compound; symmetry; case; experiment; method; remark; result
TiCo2Ni; P4/mmm; -; -; r2SCAN+SOC; doubtful; magnetic moment 0.45 Bohr magnetons per atom
Ca4N2HCl; R-3m; -; -; r2SCAN+D3(BJ)-ATM; -; "frequency of the lowest Γ-point optical mode (negative values denote imaginary frequencies) 71.33 1/cm; ⟨ε∞⟩ 4.556; mean long-wavelength refractive index 2.134; birefringence (ne − no) -0.058"
Ba2SeH2; I4/mmm; -; -; HSE06; -; computed direct gap Eg,dir 3.009 eV
zirconium silicate; I41/amd; biaxially strained by +1% in the (110) plane; unstrained ZrSiO4 (zircon, I41/amd): thermal conductivity = 6.1 W/(m K) (ceramic), thermal conductivity = 0.0401 W/(cm K) (single crystal, in the basal plane, 318.7 K, natural crystal with some impurity), thermal conductivity = 0.0392 W/(cm K) (single crystal, along c, 318.8 K, natural crystal with some impurity); r²SCAN; -; "frequency of the lowest Γ-point optical mode (negative values denote imaginary frequencies) 144.2 1/cm; average lattice thermal conductivity at 300 K 20.08 W/mK; lattice contribution to the thermal conductivity normal to the c axis at 300 K 19.32 W/mK; lattice thermal conductivity parallel to c (300 K) 21.61 W/mK; isotopically pure lattice thermal conductivity κ_pure at 300 K, averaged over x, y and z 20.46 W/mK"